First-principles data

gas-phase dissociation HfCl4(SMe2) → HfCl4 + Me2S by PBE0-D3(BJ)//ωB97X-D3(BJ) (remark: not checked against measurements) => ΔE_diss(0 K) 0.81 eV
the gas-phase dissociative electron attachment e⁻ + AlMe2(SH) → AlMe(SH) + CH3⁻ by PBE0-D3(BJ)//ωB97X-D3(BJ) (remark: not checked against measurements) => E_th (thermochemical, 0 K) 3.43 eV